compound  symmetry  system  theory  remark  result
HgZnTe2  Pna21  (100) surface, 11.5 Å film  HISS  -  calculated bandgap 1.93 eV
WV$_3$Se$_8$  Cm  isolated sheet, 2 layers  DFT (LDA)  doubtful  spin polarisation of the electronic states near the Fermi level 2.72 %
In$_6$P$_2$As$_3$Sb  P3m1  point defect N$_\text{P}$ (site 1 of 2), 1 in 6  DFT-HSE06  -  DOS within ~0.4 eV of E$_F$ 0.361 states/eV per atom
Nb6MnRh  Pm-3  Au substituting for Rh, 1 in 4  DFT-HSE06  -  substitution energy 0.94 eV
Ni$_2$CuAl$_2$  R3m  -  PET-OMat-S (machine-learned potential)  without LO-TO splitting  highest Γ-point phonon frequency 349 cm⁻¹
Cd$_4$ZnS$_4$Se  Imm2  (010) face, 4.1 Å film  DFT-r2SCAN  -  surface energy γ 0.37 J m⁻²
Ti$_6$C$_2$N  P4$_2$/mnm  -  DFT-r2SCAN  -  atomic volume 12.8 Å³ per atom
RbSr$_2$O$_6$I  R$\bar{3}$  point defect Br$_\text{I}$, 1 in 4  DFT-r2SCAN  -  calculated maximum bandgap in the neighbourhood of the Fermi energy 2.233 eV; calculated energy of the lowest unoccupied state relative to the highest occupied state 2.233 eV
rhombohedral In$_2$O$_3$  -  -  HSEsol  -  median photon energy hν for optical transitions 9.301 eV
Mo2Re2S5Te3  Pm  -  MS-B86bl  -  DOS within ~0.4 eV of E$_F$ 0.412 states/eV per atom
WRh$_5$  P$\bar{6}$2m  neutral point defect Rh$_\text{W}$, 36-atom cell  DFT-HSE06  -  DOS within ~0.4 eV of E$_F$ 0.804 states/eV per atom
TlNO$_2$  P3$_1$21  (10$\bar{1}$0) face, 15.9 Å film  DFT-HSE06  doubtful: the cells may differ in a second way, such as a distortion that only some of them made, so their differences needn't come from the stated change  calculated direct gap E$_g$,dir 3.299 eV
SrLaO$_4$  Cm  (010) face, 4.1 Å film  r2SCAN+D3(BJ)-ATM  -  surface energy γ 0.89 J m⁻²
triclinic CuWO$_4$  -  (110) face, 10.3 Å film  DFT-r2SCAN  not the ground state  maximum local spin moment 0.713 μB
CsRb3Pt2Bi4  Amm2  -  DFT-HSE06  -  D$_{calc}$ 6.802 g/cc; mean NN distance 3.087 angstrom; unit cell dimension a 7.010 angstrom; unit-cell parameter b 7.635 angstrom; unit cell dimension c 14.74 angstrom; average nearest-neighbor distance around Cs (CN = 2) 3.911 angstrom
Mg$_2$Rh  Cmcm  (110) face, 12.4 Å film  WC  -  DOS within ~0.2 eV of E$_F$ 0.389 states/eV per atom